Computed values

Formula & Space group & Functional & Result \\
\hline
TiTeHI & R3m, No. 160 & TASK & average electron effective mass 0.95 m_e \\
D022 NbAl3 & I4/mmm & r2SCAN & atomic volume 16 Å³ per atom \\
PdPtS2 & I4122 & mBJ & hole eff. mass (directional harmonic avg.) 0.710 m_e \\
ordered HgMo0.5W0.5O4 & C2, No. 5 & r2SCAN & average nearest-neighbor distance around Mo (CN = 4) 1.832 Å \\